Simulation summary

In$_{8}$Mg$_{4}$SbAs$_{3}$ (space group Cm, monoclinic); PBEsol; average distance from Sb to its 7 nearest neighbors: 3.004 angstrom; average distance from As to its 7 nearest neighbors: 2.848 angstrom
In$_{4}$Mg$_{2}$SbAs (space group Cc, monoclinic); PBEsol; average distance from Sb to its 7 nearest neighbors: 3.087 angstrom; average distance from As to its 7 nearest neighbors: 2.859 angstrom